First-principles data

Within r2SCAN+rVV10, Mg2In2S5 (space group R3m) is found to have an electron eff. mass (ab plane) of 0.25 m₀ and an electron effective mass along [001] of 0.31 m₀.
HfTi3O8 (space group P-1) was studied in DFT-r2SCAN, where its m_e* at 32° from a equals 4.7 m₀, its effective mass of electrons (32° from the normal to the a–c plane) equals 11 m₀ and its effective mass of electrons at an angle of 8° to the crystallographic c axis equals 19 m₀.
Within r2SCAN+rVV10, RbNaB2Br8 (space group R-3) is found to have an electron eff. mass (ab plane) of 1.3 m₀ and an electron effective mass along [001] of 8.5 m₀.
CsBiTeO6 (space group P312) was studied in DFT-r2SCAN, where its electron eff. mass (ab plane) equals 0.49 m₀ and its electron effective mass along [001] equals 1.3 m₀.
Within r2SCAN+rVV10, Rb4Dy3ScSe8 (space group R-3m) is found to have an electron eff. mass (ab plane) of 0.65 m₀ and an electron effective mass along [001] of 0.95 m₀.
CaCr2O6 (space group C2/m) was studied in r2SCAN+U, where its b-axis electron effective mass equals 1.8 m₀ and its m_e*[100] equals 38 m₀.
Within DFT-r2SCAN, KNaBeH4 (space group P63) is found to have an electron eff. mass (ab plane) of 0.96 m₀ and an electron effective mass along [001] of 1.1 m₀.
CaBi2B4O10 (space group P-1) was studied in DFT-r2SCAN, where its m_e* at 26° from [11−1] equals 2.4 m₀, its m_e* at 10° from [111] equals 4.4 m₀ and its m_e* at 26° from [1−10] equals 7.1 m₀.
Within DFT-r2SCAN, HgPbP14 (space group Pnma) is found to have an electron effective mass along [001] of 0.70 m₀, a b-axis electron effective mass of 1.1 m₀ and a m_e*[100] of 2.0 m₀.
Within r2SCAN+rVV10, Cs2TcBr4Cl2 (space group C2/m) is found to have a m_e*[100] of 8.4 m₀ and a b-axis electron effective mass of 16 m₀.
Within r2SCAN+rVV10, Na2Pb3NpS6 (space group C2/m) is found to have a m_e*[100] of 4.0 m₀, a conduction-band effective mass normal to the (001) plane of 9.8 m₀ and a b-axis electron effective mass of 16 m₀.
Within r2SCAN+rVV10, LiHg2Br5 (space group P1) is found to have a m_e* at 19° from [11−1] of 0.42 m₀, a m_e* at 14° from [1−10] of 0.64 m₀ and an effective mass of electrons at an angle of 20° to the crystallographic c axis of 0.85 m₀.